Simulation summary

| Compound | Space group | Functional | Magnetic moment per atom [μ_B/atom] |
|---|---|---|---|
| InAsSe3 | C2/m | r²SCAN+rVV10 | 0.00 |
| Ni3Hf7S14 | P-3 | r²SCAN | 0.00 |